According to PET-OMat-S+D3(BJ) (machine-learned potential), WMoS2Se2 (P3m1) (-2.4% biaxial strain in the (0001) plane) has an energy relative to the unstrained cell of 16.94 meV/atom and a mean in-plane stress, positive in tension of -6.341 GPa.
At the MACE-MPA-0 (machine-learned potential) level, ordered Hf₀.₆Zr₀.₄N (I4/mmm) (+2.25% shear strain between [100] and [001]) shows an energy relative to the unstrained cell of 1.942 meV/atom and a shear stress of 2.331 GPa.
According to PBE+D4, Ga₂AlAs₃ (Imm2) (+3% uniaxial strain along [010], other dimensions held) has an energy relative to the unstrained cell of 8.154 meV/atom and a uniaxial stress, positive in tension of 3.727 GPa.
According to DFT-r2SCAN, PdAuPb₄ (I422) (-1.2% biaxial strain in the (001) plane) (remark: doubtful) has an energy relative to the unstrained cell of 1.639 meV/atom.
According to PET-MAD-S 1.6 (machine-learned potential), a freestanding sheet of PbSnO₂ (+2% biaxial strain in its plane) has an energy relative to the unstrained cell of 6.888 meV/atom and a mean in-plane stress, positive in tension of 1.405 N/m.
According to MACE-MPA-0 (machine-learned potential), 1T-platinum ditelluride (-1% biaxial strain in the (10-10) plane) has an energy relative to the unstrained cell of 1.457 meV/atom and a mean in-plane stress, positive in tension of -0.912 GPa.
At the PET-OMat-S (machine-learned potential) level, Ba2SrTi3O9 (P4/mmm) (-1.5% uniaxial strain along [100]) shows an energy relative to the unstrained cell of 2.230 meV/atom and a uniaxial stress, positive in tension of -3.754 GPa.
According to DFT-PBEsol, B20 RhSn (-1% uniaxial strain along [110]) has an energy relative to the unstrained cell of 0.754 meV/atom and a uniaxial stress, positive in tension of -1.363 GPa.
According to DFT-PBEsol, InS (indium monosulfide) (Pnnm) (+4.5% shear strain between [100] and [001]) has an energy relative to the unstrained cell of 2.975 meV/atom and a shear stress of 0.913 GPa.
At the DFT-PBEsol level, Si₂CGe (Cm) (-2% biaxial strain in the (001) plane) (remark: doubtful) shows an energy relative to the unstrained cell of 9.175 meV/atom.
At the DFT-PBE level, ordered GaAs₀.₆₂₅Sb₀.₃₇₅ (Cm) (+1% uniaxial strain along [001]) shows an energy relative to the unstrained cell of 0.667 meV/atom and a uniaxial stress, positive in tension of 0.877 GPa.
At the r2SCAN+D3(BJ) level, ordered Sn₀.₁₂₅Si₀.₈₇₅C (P3m1) (-3% uniaxial strain along [0001]) shows an energy relative to the unstrained cell of 17.15 meV/atom and a uniaxial stress, positive in tension of -16.94 GPa.
According to PBE+D3(BJ), MgTe (Fm-3m) (+1% uniaxial strain along [111]) has an energy relative to the unstrained cell of 0.622 meV/atom and a uniaxial stress, positive in tension of 0.797 GPa.
According to PET-OMat-S (machine-learned potential), Ir₃Ni₅Ge₂Si₆ (Pm) (-2% biaxial strain in the (001) plane) has an energy relative to the unstrained cell of 9.113 meV/atom and a mean in-plane stress, positive in tension of -5.479 GPa.
According to PET-OMAD-S (machine-learned potential), a sheet of HfZrSe6 (+3% biaxial strain in its plane) has an energy relative to the unstrained cell of 13.09 meV/atom and a mean in-plane stress, positive in tension of 2.689 N/m.
At the GFN1-xTB (tight binding) level, ordered Ge₀.₇₅Si₀.₂₅ (P3m1) (-0.75% biaxial strain in the (0001) plane) shows an energy relative to the unstrained cell of 1.314 meV/atom and a mean in-plane stress, positive in tension of -1.196 GPa.